| formula | space group | system | theory | result |
|---|---|---|---|---|
| iridium oxide (IrO2) | P4_2/mnm, tetragonal | shear strain of +6.75% between the [110] and [001] directions | r2SCAN meta-GGA | density of states within about 0.2 eV of the Fermi level 0.481 states/eV per atom; energy relative to the unstrained cell 17.64 meV/atom; shear stress 7.871 GPa |
| iron tin silicide (FeSnSi2) | Cmcm, orthorhombic | - | r2SCAN-L | density of states within about 0.2 eV of the Fermi level 0.414 states/eV per atom |
| TaAgZn6 | P4/mmm | - | BEEF-vdW | density of states within about 0.2 eV of the Fermi level 0.413 states/eV per atom |
| ordered Zr0.5Ti1.5Ge | Fmm2, orthorhombic | +2.4% [100] uniaxial strain | r2SCAN meta-GGA | density of states within about 0.2 eV of the Fermi level 0.577 states/eV per atom; energy relative to the unstrained cell 6.260 meV/atom; uniaxial stress, positive in tension 4.703 GPa |
| vanadium chromium germanide (V6CrGe) | Pm-3, cubic | +2.4% [001] uniaxial strain | MS1 | density of states within about 0.2 eV of the Fermi level 0.836 states/eV per atom |
| ZrVMoN3 | I4mm | on the lattice of ZrTiMoN3 | DFT (PBEsol) | density of states within about 0.2 eV of the Fermi level 0.669 states/eV per atom; spin polarisation near the Fermi level 4.72 %; largest spin moment on one atom 0.329 μB |
| BaY2N2 | I4/mmm | on the lattice of BaY2O2 | r2SCAN meta-GGA | density of states within about 0.2 eV of the Fermi level 1.052 states/eV per atom |
| Sr2Rh4NiP3 | P-4m2 | +2% biaxial strain in the (100) plane | vdW-DF2 | density of states within about 0.2 eV of the Fermi level 0.764 states/eV per atom; spin polarisation near the Fermi level -0.33 %; largest spin moment on one atom 0.159 μB |